DFT results

crystal & space group & system & method & remark & 600 K Seebeck coefficient when doped to 1e+18 carriers per cubic centimeter [μV K⁻¹] & 600 K Seebeck coefficient when doped to 1e+19 carriers per cubic centimeter [μV K⁻¹] & 600 K Seebeck coefficient when doped to 1e+20 carriers per cubic centimeter [μV K⁻¹] & 600 K Seebeck coefficient when doped to 1e+21 carriers per cubic centimeter [μV K⁻¹] \\
\hline
CuGaTeSe & R3m & electrons & r2SCAN+SOC & The undoped crystal's own electrons and holes change the coefficient by 10 μV/K or more up to 10²¹ per cm³ at 300 K, up to 10²¹ at 600 K and up to 10²¹ at 900 K, and the second set's often at heavier doping and lower temperature too. Those values hang on the overlap, and on giving electrons and holes the same relaxation time. r2SCAN can close a real gap. HSE06 gives these bands no gap & -59 & -60 & -64 & -67 \\
Si$_2$Se$_3$S & Cm & hole transport & r2SCAN+SOC & - & 705 & 507 & 310 & 124 \\
Sr$_3$B$_2$N$_4$ & Pm$\bar{3}$m & hole transport & r2SCAN+SOC & - & 667 & 469 & 275 & 106 \\
Sn(NH2)2F2 & C2/m & holes & HSE06+SOC & - & 748 & 550 & 352 & 152 \\
Sc$_2$Se$_2$S & C2/m & conduction electrons & HSE06+SOC & - & -600 & -403 & -212 & -65 \\
CaYCuSe$_3$ & Cmcm & conduction electrons & r2SCAN+SOC & - & -565 & -368 & -180 & -53 \\
Sr2Ag2ZrS5 & C2/m & holes & r2SCAN+SOC & The undoped crystal's own electrons and holes change the coefficient by 10 μV/K or more up to 10¹⁸ per cm³ at 600 K and up to 10¹⁹ at 900 K, and the second set's often at heavier doping and lower temperature too. Those values, of which some even have their sign reversed, hang on the gap, and on giving electrons and holes the same relaxation time. r2SCAN usually makes a gap too narrow. HSE06 gives these bands a gap of 1.16 eV & 505 & 357 & 176 & 63 \\
CuHg$_2$AlTe$_4$ & Pmn2$_1$ & hole transport & r2SCAN+SOC & The undoped crystal's own electrons and holes change the coefficient by 10 μV/K or more up to 10¹⁸ per cm³ at 600 K and up to 10¹⁹ at 900 K, and the second set's often at heavier doping and lower temperature too. Those values, of which some even have their sign reversed, hang on the gap, and on giving electrons and holes the same relaxation time. r2SCAN usually makes a gap too narrow. HSE06 gives these bands a gap of 0.80 eV & 289 & 343 & 179 & 53 \\